Compound & Method & Remark & Result \\
\hline
glassy Ge–Te–Se (20 at.% Ge, 21 at.% Te and 59 at.% Se) & r²SCAN+rVV10 & a learned potential made the glass & mass density 4.589 g/cc; elastic modulus 15.3 GPa; mean number of nearest neighbours 2.43; mean nearest-neighbour bond distance 2.458 angstrom; ΔE$_{f}$ -0.0938 eV/atom \\
amorphous Si59Sr24La17 oxynitride with 34% N & r²SCAN+rVV10 & a learned potential made the glass & mass density 3.948 g/cc; elastic modulus 88.8 GPa; average coordination number of the cations 5.14; mean nearest-neighbour bond distance 2.178 angstrom; ΔE$_{f}$ -2.56 eV/atom \\
amorphous Ge32As24Te44 & r²SCAN+rVV10 & a learned potential made the glass & mass density 5.319 g/cc; elastic modulus 27.1 GPa; mean number of nearest neighbours 2.90; mean nearest-neighbour bond distance 2.607 angstrom; ΔE$_{f}$ 0.0725 eV/atom \\
glassy titanium hafnium oxide (Hf/(Ti+Hf) = 0.35) & r²SCAN+rVV10 & a learned potential made the glass & mass density 6.007 g/cc; elastic modulus 128 GPa; average coordination number of the cations 5.90; mean nearest-neighbour bond distance 2.003 angstrom; ΔE$_{f}$ -3.44 eV/atom \\
glassy Sn$_{0.52}$Ge$_{0.3}$In$_{0.18}$O$_{x}$ & r²SCAN+rVV10 & a learned potential made the glass & mass density 6.117 g/cc; elastic modulus 115 GPa; average coordination number of the cations 5.53; mean nearest-neighbour bond distance 2.017 angstrom; ΔE$_{f}$ -1.74 eV/atom \\
amorphous As34Te66 & r²SCAN+rVV10 & a learned potential made the glass & mass density 5.462 g/cc; elastic modulus 19.7 GPa; mean number of nearest neighbours 2.44; ΔE$_{f}$ 0.120 eV/atom \\
glassy Si-Ba-O-N (cation ratio Si:Ba = 61:39, N/(N+O) = 0.36) & r²SCAN+rVV10 & a learned potential made the glass & mass density 4.071 g/cc; elastic modulus 67.8 GPa; average coordination number of the cations 5.25; mean nearest-neighbour bond distance 2.302 angstrom; ΔE$_{f}$ -2.43 eV/atom \\
melt-quenched amorphous Co–Fe–B (63 at.% Co, 19 at.% Fe and 18 at.% B) & DFT (r2SCAN) & a learned potential made the glass & mass density 8.170 g/cc; mean number of nearest neighbours 12.3; mean nearest-neighbour bond distance 2.431 angstrom; ΔE$_{f}$ 0.0204 eV/atom \\
glassy Al$_{0.62}$Si$_{0.38}$O$_{x}$ & r²SCAN+rVV10 & a learned potential made the glass & mass density 2.728 g/cc; elastic modulus 107 GPa; average coordination number of the cations 4.27; mean nearest-neighbour bond distance 1.736 angstrom; ΔE$_{f}$ -3.08 eV/atom \\
glassy Si$_{0.39}$Ti$_{0.31}$Nb$_{0.3}$O$_{x}$ & r²SCAN+rVV10 & a learned potential made the glass & mass density 3.268 g/cc; elastic modulus 68.1 GPa; average coordination number of the cations 4.74; mean nearest-neighbour bond distance 1.815 angstrom; ΔE$_{f}$ -3.00 eV/atom \\
glassy Al-Si-O-N (cation ratio Al:Si = 61:39, N/(N+O) = 0.32) & a learned potential & - & mass density 2.859 g/cc; number density of atoms 85.00 atoms/nm³; average coordination number of the cations 4.192 \\
glassy Ti$_{0.69}$La$_{0.31}$O$_{x}$ & r²SCAN+rVV10 & a learned potential made the glass & mass density 4.846 g/cc; elastic modulus 100 GPa; average coordination number of the cations 6.29; mean nearest-neighbour bond distance 2.167 angstrom; ΔE$_{f}$ -3.51 eV/atom \\
glassy Hf-Al-O-N (cation ratio Hf:Al = 55:45, N/(N+O) = 0.23) & r²SCAN+rVV10 & a learned potential made the glass & mass density 7.278 g/cc; elastic modulus 162 GPa; average coordination number of the cations 5.33; mean nearest-neighbour bond distance 2.011 angstrom; ΔE$_{f}$ -3.01 eV/atom \\
amorphous As50Te50 & r²SCAN+rVV10 & a learned potential made the glass & mass density 5.349 g/cc; elastic modulus 20.0 GPa; mean number of nearest neighbours 2.55; mean nearest-neighbour bond distance 2.633 angstrom; ΔE$_{f}$ 0.122 eV/atom \\
glassy La$_{0.53}$Nb$_{0.33}$Si$_{0.14}$O$_{x}$ & r²SCAN+rVV10 & a learned potential made the glass & mass density 5.459 g/cc; elastic modulus 84.4 GPa; average coordination number of the cations 6.43; mean nearest-neighbour bond distance 2.274 angstrom; ΔE$_{f}$ -3.41 eV/atom \\
amorphous Ta50Sr27Hf18Si5 oxide & r²SCAN+rVV10 & a learned potential made the glass & mass density 7.133 g/cc; elastic modulus 87.2 GPa; average coordination number of the cations 6.21; mean nearest-neighbour bond distance 2.189 angstrom; ΔE$_{f}$ -3.27 eV/atom \\